Computed values

compound, space group, theory, result
Co1 Mn2 S4, "C2/m, No. 12", r2SCAN with spin–orbit coupling, mL(Co) with the spin axis along [0.06 0 1] 0.090 Bohr magnetons; mL(Mn) with the spin axis along [0.06 0 1] 0.003 Bohr magnetons; Mn orbital moment for magnetization along the b axis 0.003 Bohr magnetons
Bi1 F6 Li1 Mn1, "P-31c, No. 163", r2SCAN with spin–orbit coupling, orbital moment per Mn atom (M ∥ c) 0.004 Bohr magnetons; Mn orbital moment for magnetization along [1 −1 0] 0.003 Bohr magnetons
Co1 Fe6, "C2/m, No. 12", r2SCAN with spin–orbit coupling, mL(Co) with the spin axis along [1 0 0.62] 0.066 Bohr magnetons
RbCrVI6, P312, r2SCAN with spin–orbit coupling, orbital moment per V atom (M ∥ c) 0.003 Bohr magnetons; orbital moment per I atom (M ∥ c) 0.015 Bohr magnetons; I orbital moment for magnetization along [1 −1 0] 0.014 Bohr magnetons
In2 Mg1 Ni1 Rh4, "P4/mmm, No. 123", r2SCAN with spin–orbit coupling, orbital moment per Rh atom (M ∥ c) 0.020 Bohr magnetons; Ni orbital moment for magnetization along [110] 0.100 Bohr magnetons; Rh orbital moment for magnetization along [110] 0.018 Bohr magnetons
NaPbMoF6, P-31c, r2SCAN with spin–orbit coupling, orbital moment per Mo atom (M ∥ c) -0.078 Bohr magnetons; Mo orbital moment for magnetization along [1 −1 0] -0.074 Bohr magnetons
Ga1 Ir1 Mn1 Nb1, "F-43m, No. 216", r2SCAN with spin–orbit coupling, orbital moment per Mn atom (M ∥ c) 0.030 Bohr magnetons; orbital moment per Ir atom (M ∥ c) 0.004 Bohr magnetons; m_orb(Mn) for M ∥ a 0.031 Bohr magnetons; m_orb(Ir) for M ∥ a -0.013 Bohr magnetons
Ba1 Mn2 Sb2, "I4/mmm, No. 139", r2SCAN with spin–orbit coupling, orbital moment per Mn atom (M ∥ c) 0.032 Bohr magnetons; m_orb(Mn) for M ∥ a 0.025 Bohr magnetons